r2SCAN+D3(BJ) run on NiSe in R-3m, 2D sheet, 2 monolayers finished: energy of cleavage = 0.59 J/m^2
rVV10 run on Bi5SbS2Te7 in Cm, 2D sheet, 2 monolayers finished: energy of cleavage = 0.41 J/m^2